compound & case & functional & remark & reaction energy for dissociation at 0 K [eV] \\
\hline
gas-phase dissociation SiMe3(OMe)⁺ → SiMe2(OMe)⁺ + CH3 & - & ωB97M-V//ωB97X-D3(BJ) & not checked against measurements & 0.69 \\
gas-phase dissociation Si(OMe)2(OEt)⁺ → Si(OMe)(OEt)⁺ + OCH3 & - & ωB97M-V//ωB97X-D3(BJ) & not checked against measurements & 5.23 \\
reaction MoO2(OH)2⁺(g) → MoO2(OH)⁺(g) + OH(g) & - & ωB97M-V//ωB97X-D3(BJ) & not checked against measurements & 2.75 \\
gas-phase dissociation SiCl3(acac)⁻ → SiCl3 + acac⁻ & acac: acetylacetonato & ωB97M-V//ωB97X-D3(BJ) & not checked against measurements & 3.08 \\